Computed values

Ag3BiSe4 (I-42m, #121) / DFT (PBEsol) / density of states within about 0.4 eV of the Fermi level: 0.577 states/eV per atom
Y2Sb (I4/mmm, #139), point defect Bi(Sb), on 1 of 10 sublattice sites / HSE06 hybrid DFT / density of states within about 0.4 eV of the Fermi level: 0.836 states/eV per atom
BaAgO2 (P4/mmm), Ca substituting for Ba, 25% Ca / HSE12s / density of states within about 0.4 eV of the Fermi level: 0.126 states/eV per atom
B2 CoFe (Pm-3m, #221), point defect Rh(Co), on 1 of 16 sublattice sites / DFT (PBEsol) / density of states within about 0.4 eV of the Fermi level: 0.912 states/eV per atom / spin polarisation near the Fermi level: -64.95 % / net spin moment of the cell: 70.58 μB / largest spin moment on one atom: 2.724 μB
CuInCr4Se8 (I-4m2), Cl substituting for Se (next to 3 Cr and 1 Cu), 1 in 16 / r2SCAN meta-GGA / density of states within about 0.4 eV of the Fermi level: 0.219 states/eV per atom / spin polarisation near the Fermi level: 77.50 % / net spin moment of the cell: 24.58 μB / largest spin moment on one atom: 3.275 μB
Ca2NbNi3As4 (P-4m2, #115), point defect Vac(As)^{0} (site 3 of 3), cell size N_atoms = 30 / optPBE-vdW / density of states within about 0.4 eV of the Fermi level: 0.575 states/eV per atom
Sc5As3 (P63/mcm) / MS1 / density of states within about 0.4 eV of the Fermi level: 0.692 states/eV per atom
MgGa5O8 (F-43m) / MS2 / density of states within about 0.4 eV of the Fermi level: 0.080 states/eV per atom
D022 HfGa3 / HSE06 hybrid DFT / density of states within about 0.4 eV of the Fermi level: 0.223 states/eV per atom
TaNbSi2P2 (P4mm, #99), point defect As(P) (next to 4 Nb, 4 P and 1 Ta), on 1 of 16 sublattice sites / DFT (PBEsol) / density of states within about 0.4 eV of the Fermi level: 0.229 states/eV per atom
Zr6InAl (P4/mmm, #123) / r2SCAN meta-GGA / density of states within about 0.4 eV of the Fermi level: 0.861 states/eV per atom
Y2Ni4Ga3Si (P-4m2), neutral Ga-on-Ni antisite (site 1 of 3), 30-atom cell / r2SCAN+rVV10 / density of states within about 0.4 eV of the Fermi level: 0.537 states/eV per atom
Pd3B (Pnma, #62), point defect Ag(Pd) (14-fold site), 8.33% Ag doping / r2SCAN meta-GGA / density of states within about 0.4 eV of the Fermi level: 0.361 states/eV per atom
Sr2LaCu9 (C2/m, #12), point defect Vac(Cu)^{0} (site 3 of 3), cell size N_atoms = 36 / HISS / density of states within about 0.4 eV of the Fermi level: 0.403 states/eV per atom
Ti6MoCo5 (Immm, #71) / DFT (PBEsol) / density of states within about 0.4 eV of the Fermi level: 0.893 states/eV per atom / spin polarisation near the Fermi level: 12.71 % / largest spin moment on one atom: 0.622 μB
Ta5B2Ge (Fmmm, #69) / HSE06 hybrid DFT / density of states within about 0.4 eV of the Fermi level: 0.250 states/eV per atom
ZrRuAl (P31m, #157), point defect Zr(Al)^{0}, cell size N_atoms = 27 / SCAN / density of states within about 0.4 eV of the Fermi level: 0.627 states/eV per atom
MnFeSi2 (Fm-3m, #225), point defect Ni(Mn), on 1 of 8 sublattice sites / r2SCAN+rVV10 / density of states within about 0.4 eV of the Fermi level: 0.577 states/eV per atom
Ta3MoZn8 (P3m1, #156), point defect Cu(Zn) (site 1 of 4), on 1 of 24 sublattice sites / r2SCAN meta-GGA / density of states within about 0.4 eV of the Fermi level: 0.379 states/eV per atom
V3MnGa2C2 (P3m1, #156), point defect Ti(Mn), on 1 of 4 sublattice sites / DFT (PBEsol) / density of states within about 0.4 eV of the Fermi level: 0.603 states/eV per atom / spin polarisation near the Fermi level: 3.23 % / largest spin moment on one atom: 1.425 μB
Sc8SnSb5 (I-4), neutral N interstitial, 28-atom cell / r2SCAN+rVV10+SOC / density of states within about 0.4 eV of the Fermi level: 0.805 states/eV per atom
Ni2B (Pnma, #62), point defect B(i)^{0}, cell size N_atoms = 24 / HSE06 hybrid DFT / density of states within about 0.4 eV of the Fermi level: 0.288 states/eV per atom
Mn2Co5Ni (Cmmm), Zn substituting for Mn, 1 in 8 / MS1 / density of states within about 0.4 eV of the Fermi level: 0.843 states/eV per atom / spin polarisation near the Fermi level: -11.55 % / net spin moment of the cell: 57.26 μB / largest spin moment on one atom: 3.209 μB
TiMoGe4 (C2/m) / r2SCAN+D3(BJ) / density of states within about 0.4 eV of the Fermi level: 0.359 states/eV per atom